Computed values

When interstitial H in a non-crystalline Al-Sn-Zn mixed oxide (Al:Sn:Zn = 1:2:4 by moles of metal) (N = 4 sites, environment 1 Sn + 1 Zn, mean) is calculated with hybrid DFT (HSE06) (remark: a learned potential made the glass; not checked against measurements; in r2SCAN it would probably ionise first at some sites), the lowest single-hop barrier (charge -1, H moves among the metals) is 0.54 eV. When interstitial H in a non-crystalline In-Sn-Zn mixed oxide (In:Sn:Zn = 3:1:2 by moles of metal) (site-averaged) is calculated with hybrid DFT (HSE06) (remark: a learned potential made the glass; not checked against measurements; only 6 of 18 sites gave a value; in r2SCAN it would probably ionise first at some sites; a larger cell would probably lower r2SCAN's barrier at most sites), the lowest single-hop barrier (charge -1, from H on metal to a hydroxyl) is 0.84 eV.